First-principles data

We ran r2SCAN with HSE06 band edges on a vacant P site (VP) in Ga$_2$SbP (I$\bar{4}$2d) and found that its ZPL of the conduction-band-to-defect transition (initial charge state +1) is 0.92 eV, its Franck-Condon shift d$_{FC}$ for capture of an electron by a center of charge +1 is 0.37 eV, its mean energy of the phonons coupled to electron capture by a center of charge +1 is 14 meV, its lower bound on the Huang–Rhys factor S for electron capture in charge state +1 is 26.9, its classical ΔE$_b$ for nonradiative electron capture at charge +1 is 0.20 eV and its peak emission energy E$_{em}$ for electron capture at charge +1 (if radiative) is 0.55 eV.
When Ir-vacancy-assisted migration of Ir-site Pd in fcc iridium is calculated with r2SCAN, the migration barrier in all three dimensions is 2.65 eV, the maximum saddle-point energy of jumps in which the solute moves is 1.65 eV, the activation energy of the diffusion coefficient is 4.15 eV, the single-vacancy formation energy is 1.58 eV and the solute-vacancy binding energy (positive = attractive) is 0.08 eV.